First-principles data

Compound; Space group; Method; Average nearest-neighbor distance at the 10-coordinate Pt site [Å]
IrPt3Si4; Pm; GGA-PBE; 2.685
PdPtSi2; P21/m; GGA-PBE; 2.686